Calculated properties

1. near-interface Sn_In in an a-HfO2/a-In3GaZn2O8 stack, 2.4 Å deep in the a-In3GaZn2O8 layer measured from interface 2, bonded to 6 O: r2SCAN (remark: one site in one model; shallow levels aren't counted) thermodynamically stable charge state for all Fermi levels in the gap of amorphous In3GaZn2O8 1 e
2. near-interface Ga_Al in an a-Al2O3/a-In3GaZn2O8 stack, 1.7 Å deep in the a-Al2O3 layer measured from interface 1, bonded to 4 O: HSE06 (remark: one site in one model; shallow levels aren't counted) thermodynamically stable charge state for all Fermi levels in the gap of amorphous In3GaZn2O8 0.00 e